{"formula": "ZnBe4Se5", "sg": "Imm2, no. 44", "case": "temperature: 300, bands: hse06, carriers: holes, doping: 19", "xc": "strained cells' stresses (r2SCAN)", "longitudinal modulus, as AMSET was given it [GPa]": 142}
{"formula": "KBr3", "sg": "Pnnm", "xc": "r2SCAN+rVV10, under hydrostatic pressure", "bulk modulus under hydrostatic pressure [GPa]": 12}
{"formula": "Zr2B2C", "sg": "R-3m, no. 166", "xc": "phonons alone in PBEsol, at 300 K", "mean free path of electrons at 300 K [nm]": 40.6}
{"formula": "Li4ZnN2", "sg": "R-3m, no. 166", "xc": "strained cells' stresses (r2SCAN)", "longitudinal modulus, as AMSET was given it [GPa]": 134}